DFT results

| Crystal | System | Theory | TS Ir···C distance (bond cleavage) [Å] | abs(ν_imag) at the TS, rigid slab [cm-1] | q_Bader(ads) at the TS [e] | Zero-point energy correction to the forward activation energy [eV] |
|---|---|---|---|---|---|---|
| the reaction Ir(acac)(CO)2* → Ir(acac)(CO)* + CO* on Ir(111) precovered with 6.2 CH3 per nm² | 1.61 nm² cell, acac: acetylacetonate | rev-vdW-DF2 | 2.62 | 73 | -0.24 | -0.02 |